{"formula": "CaBeF₄", "sg": "I4₁/a, No. 88", "case": "temperature: 300", "xc": "HSE06", "BTE-calculated κ_latt in the direction of easiest heat flow at 300 K (DFT-HSE06) [W/mK]": 4.72, "isotropic average of κl at 300 K in the absence of isotopic disorder (HSE06 Boltzmann transport calculation) [W/mK]": 4.15, "fraction of the scattering of heat-carrying phonons arising from four-phonon (4ph) processes in an HSE06 Boltzmann transport calculation at 300 K [%]": 8.9, "mean free path above which phonons carry half of the heat at 300 K (Boltzmann transport, HSE06) [nm]": 8.5, "300 K lattice thermal conductivity (LTC) along a from the Peierls–Boltzmann equation using HSE06 [W/mK]": 4.72, "κL along b at 300 K (BTE, HSE06) [W/mK]": 4.72}
{"formula": "TlGaO₃", "sg": "P6₃/mmc, No. 194", "xc": "r2SCAN", "remark": "without LO-TO splitting", "ω_max(Γ) [cm-1]": 641}
{"formula": "FePd₃", "sg": "Pmmn, No. 59", "xc": "PBEsol", "phonon-limited resistivity along the most conductive direction at 300 K [μΩ·cm]": 4.52, "average phonon-limited current spin polarization [%]": 91, "absolute value of the average spin polarisation of the phonon-limited current [%]": 91, "maximum current spin polarization in any direction (electron–phonon scattering only) [%]": 92}
{"formula": "TlBiO₂", "sg": "C2/c, No. 15", "xc": "r2SCAN", "r2SCAN electronic dielectric constant": 5.24}
{"formula": "LaCoO3", "sg": "C2/c", "xc": "r2SCAN+U", "shear modulus μ [GPa]": 59}
{"formula": "Zr₆ON₂", "sg": "Pnnm, No. 58", "xc": "isotropic Eliashberg theory in r2SCAN", "isotropic Eliashberg Tc [K]": 4.5}
{"formula": "Sr2AgCu2V3O12", "sg": "I41/a", "xc": "r2SCAN", "remark": "the magnetic order is undecided", "largest atomic magnetic moment [Bohr magnetons]": 0.68, "μ0M [T]": 0.00, "magnetic energy difference ΔE = E_other − EFM (lowest-energy other order) [meV per magnetic atom]": 0.0}
{"formula": "CdZn₃Se₄", "sg": "Pmn2₁, No. 31", "case": "(120) slab", "xc": "r2SCAN+rVV10", "surface energy σ [J/m²]": 0.49}
{"formula": "OsTe₃", "sg": "Pnnm, No. 58", "xc": "Meep, on r2SCAN+rVV10", "wire-grid polarisation extinction ratio for 365 nm light [dB]": 36.8, "transmittance of the wire-grid polariser at a wavelength of 365 nm [%]": 63}
{"formula": "Pb₈Bi", "sg": "I4/mmm, No. 139", "xc": "r2SCAN", "shear modulus μ [GPa]": 9, "Young's modulus (Y) [GPa]": 26}
{"formula": "NbBeB", "sg": "P6₃/mmc, No. 194", "xc": "r2SCAN", "ρ(300 K) [μΩ·cm]": 11.6}
{"formula": "CuCmO₂", "sg": "P6₃/mmc, No. 194", "xc": "r2SCAN+U", "enthalpy of formation [eV/atom]": -2.43}
{"formula": "YGe₃", "sg": "Cmcm, No. 63", "case": "(150) slab", "xc": "r2SCAN+rVV10", "work function [eV]": 3.96}
{"formula": "ZnAl₂Te₄", "sg": "Pc, No. 7", "xc": "HSE06", "enthalpy of formation [eV/atom]": -0.60}
{"formula": "hexagonal NiSe", "xc": "r2SCAN", "largest atomic magnetic moment [Bohr magnetons]": 1.15, "μ0M [T]": 0.00, "magnetic energy difference ΔE = E_other − EFM (lowest-energy other order) [meV per magnetic atom]": -198}
{"formula": "Mo", "sg": "Im-3m", "xc": "r2SCAN", "crystal density [g/cc]": 10.19, "signed distance to the hull of all other phases (positive above) [meV atom⁻¹]": 2, "cohesive energy per atom [eV/atom]": 5.63, "total density of states (TDOS) at EF [per eV per atom]": 0.55, "observed": "density 10.22 g/cm³ (at STP), cohesive energy 658 kJ/mol (atomisation enthalpy)"}